We ran r²SCAN on the (101) surface plane of Ho6Co2Al in Immm (a half layer of Al termination above Co) and found that its outward relaxation of surface Al atoms relative to the slab center is -0.36 Å.
When Te diffusion via vacancies in trigonal GeSb4Te7 (ion charge: -2, path: the easiest) is calculated with r²SCAN+rVV10 on a learned potential's paths, the migration barrier Em is 0.99 eV.
We ran HSE06 on the (10-1) surface of Li2Cu2TeO6 in C2/m (ending in O over 2 O, from the bulk band edges) and found that its electron affinity (EA) is 3.28 eV.
We ran r²SCAN+U+rVV10 on Mn2VBr6 in C2/m and found that its monolayer total magnetic moment is 7 μB per formula unit, its geometric thickness of one layer (without vdW radii) is 3.05 Å, its layer strain upon isolation from the bulk is 0.0 %, its repeat distance per layer in the bulk is 6.25 Å and its closest atomic contact between neighboring layers is 3.89 Å.
We ran r²SCAN+rVV10 with HSE06 band edges on a Mg interstitial defect (Mg_i) in 2H-MoS2 in P6_3/mmc (under the most favorable growth conditions for the defect) (remark: further charges may be stable) and found that its formation energy for EF in the middle of the band gap is 1.71 eV.
When interstitial vanadium diffusion in diamond-cubic Si (charge state 0, unpaired electrons: 1) is calculated with CCSD(T) embedded in RPA+ (remark: If the spin changes on the way, to 5 unpaired electrons, the barrier in r2SCAN could be as low as 1.18 eV; In HSE06 the form with 5 unpaired electrons is 0.09 eV lower, and its own barrier is 1.00 eV; If the spin changes on the way, to 3 unpaired electrons, the barrier in r2SCAN could be as low as 1.38 eV; If the spin changes on the way, to 3 unpaired electrons, the barrier in HSE06 could be as low as 1.12 eV; The program warned of embedding_open_shell_cut and embedding_orbital_count_uncertain), the three-dimensional diffusion barrier is 1.90 eV.
When a substitutionally disordered alloy of Nb0.75Ta0.25As in I4_1md is calculated with r²SCAN, the E_f is -0.75 eV per atom.
When a F-for-S substitution (FS) in tetragonal SiS2 is calculated with HSE06, the (0/+1) thermodynamic transition level above the valence band edge is 2.08 eV, the (0/+1) thermodynamic transition level below the conduction band edge is 2.13 eV, the (−1/0) thermodynamic transition level above the valence band edge is 2.98 eV and the (−1/0) thermodynamic transition level below the conduction band edge is 1.23 eV.
We ran HSE06 on a La-for-Ba substitution (LaBa) in BaAgScSe3 in P2_1/m and found that its (0/+1) thermodynamic transition level above the valence band edge is 1.39 eV and its (0/+1) thermodynamic transition level below the conduction band edge is 0.03 eV.
When a dilute solid solution of arsenic in Co7NiSi16 in Fm-3m is calculated with r²SCAN (remark: it replaces Si; with a chemical potential of -0.25 eV for the replaced atom), the E_sol relative to the pure solute element is 0.54 eV.
We ran r²SCAN+rVV10 on the neutral In vacancy (VIn) in 2H-InAs (μ_In at the In-rich limit) (remark: ends as As on In's site beside a vacancy of As) and found that its ΔEf is 3.32 eV.
When a Mg-for-In substitution (MgIn) in InTa(PO4)2(SO4) in Cc is calculated with HSE06 (remark: further charges may be stable), the (−1/0) thermodynamic transition level above the valence band edge is 1.09 eV and the (−1/0) thermodynamic transition level below the conduction band edge is 3.96 eV.